First-principles data

Compound	Symmetry	Functional	Result
MoIrGe	Imma, no. 74	HSE06 hybrid DFT	electronic density of states near the Fermi level (within about 0.2 eV) 0.421 states/eV per atom
scandium monotelluride	P6_3/mmc, no. 194	MS2	electronic density of states near the Fermi level (within about 0.2 eV) 0.529 states/eV per atom
Ga3BNAs3	Cm, no. 8	DFT (PBEsol)	electronic density of states near the Fermi level (within about 0.2 eV) 0.108 states/eV per atom; VRH shear modulus G 45.52 GPa; E_VRH 115.8 GPa; ν_VRH 0.272; polycrystalline P-wave velocity 5.157 km s⁻¹; polycrystalline shear wave velocity 2.887 km s⁻¹
LuCo2BGe	I4mm, no. 107	MS2	electronic density of states near the Fermi level (within about 0.2 eV) 0.390 states/eV per atom